Simulation summary

With PET-MAD-S 1.6 (machine-learned potential), we obtain for Ba3Zr2Te7 (space group I4/mmm) an average volume per atom of 37.7 A^3/atom.

With PET-OMat-S (machine-learned potential), we obtain for HgPbS2 (space group P3m1, No. 156) an elastic constant C11 of 49.20 GPa, an elastic constant C12 of 29.05 GPa, an elastic constant C13 of 26.62 GPa, an elastic constant C33 of 45.78 GPa and an elastic constant C44 of -7.45 GPa.